{"formula": "monoclinic hafnia", "sg": "P21/c", "case": "Si atom occupying a Hf lattice site next to a W atom occupying a Hf lattice site, charge 0, spin 1, about C1 symmetry, nucleus: O with 1 Si at 1.70 Å, 1 W at 2.36 Å and 2 Hf at 2.42 to 2.77 Å, 2.36 Å from the atom with the most spin", "xc": "r²SCAN on HSE06 geometries", "¹⁷O CQ [MHz]": -5.47, "net spin within the atom's Voronoi cell [electrons]": 0.044}
{"formula": "Zn2SnO4 (P4122) doped to 1.5×10²¹ cm⁻³ with Mo on the Sn sublattice (12.5% of sites)", "case": "periodic dopants in the neutral charge state, lattice vectors of the r2SCAN-relaxed undoped host, spin-orbit effects omitted", "xc": "TASK on r²SCAN geometries", "remark": "not checked against measurements", "calculated mean energy of the second-lowest majority-spin in-gap impurity band relative to the VBM [eV]": 2.78, "calculated lowest energy of the second-lowest majority-spin impurity band in the forbidden gap, measured from the valence-band maximum [eV]": 2.75, "calculated top of the second-lowest majority-spin impurity band in the band gap, measured from the valence-band maximum [eV]": 2.80, "filling of the second-lowest majority-spin dopant-induced band in the gap [%]": 0.0, "fraction of the second-lowest majority-spin impurity band in the gap localized on Mo [%]": 76, "weight of the second-lowest majority-spin in-gap impurity band on the atoms neighboring Mo [%]": 17}
{"formula": "a-In–Ga–Zn–O with cation ratio In:Ga:Zn = 2:3:1", "case": "O atom (bonded to 1 In and 2 Ga at 1.84 to 2.15 Å) (the higher in coupling of 2 such), melt-quench model no. 7, without defects", "xc": "r2SCAN", "remark": "such values missed their lab check; a learned potential made the glass", "¹⁷O quadrupolar coupling constant C_Q [MHz]": 4.59, "EFG asymmetry parameter η": 0.56}
{"formula": "HCl-dosed clean amorphous InGaZnO4, 6.0 HCl/nm²", "case": "recoil ejection of ZnCl from the surface, ZnCl given 4.814 eV along the outward surface normal as one unit, bound by 1 Zn-O and 2 Zn-Cl bonds, Zn 1.76 Å beneath the top atom, 1.16 nm² cell, T = 0 K, one MD run, leaving fragment counted as the kicked atoms and any ligands that stayed on them, without those that detached", "xc": "r²SCAN molecular dynamics", "remark": "may be off, as the trajectory didn't conserve energy well; a learned potential made the glass", "surface-normal kinetic energy of the escaping fragment at 181.3 fs [eV]": 0.46, "surface-normal kinetic energy of the escaping fragment at 245.8 fs [eV]": 0.24}
{"formula": "gas-phase reaction MoCl5 + Si(NH2)(OSiH3)3 → Mo(NH2)Cl4 + SiCl(OSiH3)3", "case": "second reactant: a molecular model of an amino group on oxide; surface modeled: silicon oxynitride", "xc": "ωB97M-V//ωB97X-D3(BJ)", "remark": "not checked against measurements", "reaction Gibbs energy ΔrG at 300 °C and 1 bar [kJ mol⁻¹]": -49.6, "reaction Gibbs energy ΔrG at 400 °C and 1 bar [kJ mol⁻¹]": -47.9}
{"formula": "F on O's site in amorphous Ga-Zn oxide (Ga:Zn = 1:5)", "case": "at an O site originally bonded to Ga at 1.80 Å, Ga at 1.82 Å, Zn at 1.96 Å", "xc": "HSE06 (relaxed in HSE06)", "remark": "a learned potential made the glass; not checked against measurements; one site in one model; includes a lasting rearrangement of the glass", "reaction energy for filling the oxygen vacancy with ½F2 (charge state 0 → +1, Fermi level at the CBM, negative if favorable) [eV]": -4.38, "reaction energy for filling the oxygen vacancy with ½F2 (charge state +2 → +1, Fermi level at the CBM, negative if favorable) [eV]": -6.04}
{"formula": "cassiterite (tin dioxide)", "case": "Bi atom occupying a Sn lattice site, charge 0, spin 1/2, about D2h symmetry, nucleus: Sn with 6 O at 2.06 to 2.07 Å, 4.75 Å from the atom with the most spin, mean of 4 alike", "xc": "DD-PBE0 on HSE06 geometries", "net spin within the atom's Voronoi cell [electrons]": 0.001}
{"formula": "Cl-terminated Ge(001)-(2×1) except at the reaction site", "case": "reaction SiH3Cl(g) → SiH3* + Cl* (dissociative adsorption) at the two atoms of one dimer (bare Ge and bare Ge), 2.56 nm² simulation cell", "xc": "r²SCAN+rVV10", "product-state bond length of the newly formed Si–Ge bond [angstrom]": 2.40, "product-state bond length of the newly formed Cl–Ge bond [angstrom]": 2.17}
{"formula": "SiO2 on Si(001)", "case": "O atom (bonded to 2 Si at 1.61 to 1.62 Å with an angle of 138°; 3.8 Å from the defect's centre; 0.3 Å into the Si from the interface) at C on Si's site with added H (charge 0; spin moment 1 μB; 3.7 Å into the Si from the interface) in a stack", "xc": "PBEsol ΔSCF on HSE06 geometries", "remark": "atoms' shifts narrowly missed their lab check; one small model of the interface", "initial-state O 1s binding energy shift relative to the same atom in the defect-free structure [eV]": -0.06, "final-state term of ΔEB(O 1s) relative to the same atom in the defect-free model [eV]": 0.02}
{"formula": "Al(CH3CH(CH2)CH3)2(CH3O) adsorbed on Al-terminated D023-ZrAl3(110)", "xc": "optB88-vdW//rev-vdW-DF2", "remark": "the same calculation in rev-vdW-DF2 missed its lab check; some starts fell apart, so it may be short-lived", "chemisorption or physisorption energy (negative if bound) [eV]": -2.26, "reaction energy to form it from solid aluminum and gaseous CH4, H2O and H2 [eV]": 2.99}
{"formula": "attack of HF2⁻ on SiF3-OAl(OH)2(H2O) (a cluster representing aluminum silicate) that breaks the Si–O bond in water", "case": "extra explicit waters: 3, etchant: 1 M, mechanism: associative", "xc": "PBE0-D3(BJ)/SMD//B3LYP-D4", "remark": "this method missed its lab check; includes the metal's uptake of water; the metal may hold too few waters; forms with a further bridge, which can be much lower, were left out", "free energy of the pre-reaction complex with respect to the isolated reactants at 25 °C [kJ mol⁻¹]": -20.9, "free energy of the Si–F bond-forming transition state TS1 relative to the isolated reactants at 25 °C [kJ mol⁻¹]": 1.6, "ΔG for forming the first intermediate, an adduct, from the separate reactants at 25 °C [kJ mol⁻¹]": -31.6, "Gibbs free energy of the second intermediate (adduct) relative to the separated reactants at 25 °C [kJ mol⁻¹]": -24.2, "Gibbs free energy of the third transition state (Si–F bond formation with 2 H transfers) relative to the separated reactants at 25 °C [kJ mol⁻¹]": 1.4, "Gibbs free energy change for forming the third intermediate (adduct) from the isolated reactants at 25 °C [kJ mol⁻¹]": -45.6}
{"formula": "C on Si's site near the interface of nitrided SiO2 on the polar faces of 4H-SiC", "case": "1.1 Å into the 4H-SiC from interface 2, the C face, (000-1), of 4H-SiC against nitrided SiO2, at a site bonded to 2 C + 2 N", "xc": "HSE06", "remark": "one site in one model; its depth differs with its charge; this method missed its lab check", "Hubbard U of the defect level, U_eff, with q = -3 as the middle charge state [eV]": -0.24}
{"formula": "Ta (tantalum)", "sg": "Im-3m", "case": "S_i migration, at the highest-energy saddle point for 3D diffusion, S coordinated by 8 Ta", "xc": "r2SCAN", "QTAIM atomic charge q(S) [e]": -1.50, "QTAIM atomic basin volume of S [Å3]": 16.0}
{"formula": "zinc-blende boron nitride", "case": "Cr atom occupying a B lattice site, charge -2, spin 5/2, about Td symmetry, nucleus: Cr with 4 N at 1.88 Å, part of the defect and with the most spin", "xc": "r²SCAN on HSE06 geometries", "remark": "not checked against measurements", "chromium-53 nuclear quadrupole coupling constant (NQCC) [MHz]": 0.00}
{"formula": "bismuth adatom on palladium (111)", "xc": "r²SCAN+rVV10", "remark": "this method missed its lab check on metal adatoms; the slab's magnetism may be an artefact", "Ead, free-atom reference (negative for exothermic adsorption) [eV]": -4.287}
{"formula": "formation of surface-bound Al(Me-amd) and C2H5 species from adsorbed Al(Me-amd)(C2H5) on the Al/Ru-terminated (110) facet of RuAl", "case": "Me-amd: N,N'-dimethylacetamidinate", "xc": "harmonic transition-state theory on r²SCAN+rVV10//rev-vdW-DF2", "remark": "the same calculation in rev-vdW-DF2 missed its lab check on barriers; the slab's lower magnetic state isn't used", "log10 k_fwd (s⁻¹) at 200 °C": 11.4, "log10 k_fwd (s⁻¹) at 300 °C": 11.7, "log10 k_fwd (s⁻¹) at 400 °C": 12.0, "log10 of the reverse rate coefficient in s⁻¹ per surface site at 300 °C, for unit coverages of the reacting species": 8.9}
{"formula": "GaN (gallium nitride)", "case": "Cd atom occupying a Ga lattice site next to a P atom occupying a N lattice site, charge 0, spin 1/2, about Cs symmetry, nucleus: Cd with 3 N at 2.12 to 2.13 Å and 1 P at 2.42 Å, part of the defect, 2.42 Å from the atom with the most spin", "xc": "DD-PBE0 on HSE06 geometries", "net spin within the atom's Voronoi cell [electrons]": 0.094}
{"formula": "Nb-alloyed KTaO3 perovskite with 4 Nb on the Ta sublattice per 8 formula units", "case": "one special quasirandom structure, stress-free", "xc": "HSE06 on r²SCAN+rVV10 geometries", "remark": "not checked against measurements", "energy with respect to 0.5 KTaO3 + 0.5 KNbO3 in their perovskite phases [meV per formula unit]": 12.0}
{"formula": "gaseous As(SMe)3", "case": "name: tris(methanethiolato)arsine", "xc": "G0W0@ωB97X-D3(BJ)//ωB97X-D3(BJ)", "ionisation energy of occupied level 7, counted from the highest, degenerate levels grouped [eV]": 12.2, "ionisation energy of occupied level 8, counted from the highest, degenerate levels grouped [eV]": 12.5, "ionisation energy of occupied level 9, counted from the highest, degenerate levels grouped [eV]": 13.7, "ionisation energy of occupied level 10, counted from the highest, degenerate levels grouped [eV]": 14.7, "ionisation energy of occupied level 11, counted from the highest, degenerate levels grouped [eV]": 15.2, "ionisation energy of occupied level 12, counted from the highest, degenerate levels grouped [eV]": 17.3}
{"formula": "a-In–Ga–Zn–O with cation ratio In:Ga:Zn = 5:1:6", "case": "O atom (bonded to 2 In, 1 Ga and 1 Zn; to 1 In, 1 Ga and 1 Zn without the defect; 2.93 Å from the defect) at interstitial H (charge -1; as a hydroxyl; nearest metals Zn at 2.4 Å, In at 2.4 Å, Zn at 2.4 Å, In at 2.5 Å and Zn at 2.9 Å)", "xc": "HSE06 on r²SCAN geometries", "remark": "such values missed their lab check; a learned potential made the glass; the structure isn't a minimum in HSE06; it may ionize in a larger cell; metals trap two of the electrons, and in HSE06 such forms are almost never as stable as charge +1", "¹⁷O quadrupolar coupling constant C_Q [MHz]": 3.40}
{"formula": "tetragonal SrTiO3", "sg": "I4/mcm", "case": "Tc on Ti's site, charge -1, spin 1, about C2h symmetry, nucleus: Ti with 6 O at 1.87 to 2.00 Å, 3.88 Å from the atom with the most spin, mean of 2 alike", "xc": "r²SCAN on HSE06 geometries", "remark": "not checked against measurements; some of the distortion may be the host's own", "quadrupole coupling constant eQV_zz/h for titanium-47 [MHz]": -12.8}
{"formula": "ZnO (zinc oxide)", "case": "Cu atom occupying a Zn lattice site next to a Sn atom occupying a Zn lattice site, charge +2, spin 1/2, about C1 symmetry, nucleus: Zn with 4 O at 1.93 to 2.06 Å, 3.32 Å from the atom with the most spin", "xc": "r²SCAN on HSE06 geometries", "CQ(⁶⁷Zn) [MHz]": 19.2, "net spin within the atom's Voronoi cell [electrons]": 0.003}
{"formula": "a CuInP2S6-type monolayer of CuSbP2S6", "case": "lowest form kept from a search in a 2×1 cell, on the polar form's lattice, space group P21", "xc": "r²SCAN+rVV10", "remark": "not checked against measurements; only roughly relaxed, and may have returned to the polar or another known form", "ΔE relative to the polar state [meV per 10-atom cell]": -3, "magnitude of the potential step across it [V]": 0.00, "height difference h between the uppermost and lowermost atomic planes [angstrom]": 3.86}
{"formula": "the aqueous cleavage of the Si-O bond of SiF3-OZr(OH)3 (a cluster model of a silicate of Zr) by HF", "case": "3 further explicit waters, etchant at 1 mol/L, associative path", "xc": "LC-ωPBE-D3(BJ)/SMD//B3LYP-D4", "remark": "this method missed its lab check; in ωB97M-V/SMD it lies below a neighboring minimum, so is no barrier from that side; includes the metal's uptake of water; the metal may hold too few waters; forms with a further bridge, which can be much lower, were left out", "ΔG‡ of TS4 (H transfer) measured from the separated reactants at 25 °C [kJ mol⁻¹]": -54.7}
{"formula": "YAl3N4", "sg": "Cm", "case": "Re atom occupying an Al lattice site, alloy with ordered site occupancy, 2a crystallographic site with 4 adjacent nitrogen atoms, 1.96 Å away on average", "xc": "r²SCAN with HSE06 band edges", "remark": "spin-orbit coupling matters here, and is left out; less sure for a partly filled d or f shell; an unsure finite-size correction; the host's gap may be too narrow", "(4+/3+) transition level above the valence band [eV]": 0.79, "(4+/3+) transition level below the conduction band [eV]": 2.92, "(3+/2+) triple donor level above the valence band [eV]": 1.15, "(3+/2+) triple donor level below the conduction band [eV]": 2.56}
{"formula": "an O vacancy with added N near the interface of amorphous Al2O3 on β-Ga2O3(-201)", "case": "1.1 Å into the β-Ga2O3 from interface 1", "xc": "HSE06", "remark": "one site in one model; not checked against measurements", "passivation reaction energy (negative if exothermic) exchanging atoms with N2 molecules (Fermi level at mid-gap of β-Ga2O3) [eV]": 0.88, "passivation reaction energy (negative if exothermic) from NH3, releasing 3/2 H2 (Fermi level at mid-gap of β-Ga2O3) [eV]": 1.99}
{"formula": "fourth intermediate in the aqueous cleavage of the Si-N bond of Si(NH2)2(OH)-NHSiH3 (a cluster model of silicon nitride) by water", "case": "4 further explicit waters, in pure water, associative path; at this point: adduct", "xc": "B3LYP-D4/C-PCM", "Si–N_LG distance (LG: leaving group) [angstrom]": 2.044}
{"formula": "gaseous ZrF2(NMe2)2", "case": "name: bis(dimethylamido)difluorozirconium", "xc": "binary-encounter-Bethe (BEB) theory on G0W0 levels//ωB97X-D3(BJ)", "remark": "not checked against measurements", "peak total electron-impact ionisation cross-section [Å²]": 23.3, "electron energy at which the ionization cross section peaks [eV]": 82}
{"formula": "ZrSi2", "sg": "Cmcm", "case": "interstitial In", "xc": "PBEsol on r²SCAN geometries", "remark": "not checked against measurements; it pushes an atom of Si off its site", "dissolution energy of In, referenced to bulk In [eV]": 3.79}
{"formula": "InAlP2", "sg": "P-4m2", "case": "Ti atom occupying an In lattice site", "xc": "HSE06", "remark": "this method missed its lab check on levels", "full width at half maximum of the emission band at 300 K for electron capture at charge +1 [eV]": 0.28}
{"formula": "NbAl3", "sg": "I4/mmm", "case": "D022 structure, under a constant hydrostatic pressure of 8 GPa, in tension along [100], other stresses relaxed, stress and strain counted from the hydrostatic state", "xc": "r2SCAN", "[010] lateral strain at a longitudinal tensile strain of 1% [%]": -0.4, "[010] lateral strain at a longitudinal tensile strain of 2.5% [%]": -0.9, "[010] lateral strain at a longitudinal tensile strain of 5% [%]": -1.8, "[010] lateral strain at a longitudinal tensile strain of 7.5% [%]": -2.6, "[010] lateral strain at a longitudinal tensile strain of 10% [%]": -3.4, "[010] lateral strain at a longitudinal tensile strain of 12.5% [%]": -4.4}
{"formula": "borosilicate glass with four B to 15 Si (modelled as Si30B8O72)", "case": "reaction Si-O + NH3 → Si-NH2 + H-O of one molecule with one Si-O bond, at one 1.61 Å bond picked as typical, with the attacked Si bonded to 4 O, and the leaving O to 2 Si at an angle of 144° to the bond", "xc": "PBE0-D3(BJ) on r²SCAN+rVV10 geometries", "remark": "not checked against measurements; the glass is a bond-switching model", "insertion energy of the intact molecule from the gas phase to a site beside the bond in the empty glass [eV]": -0.37}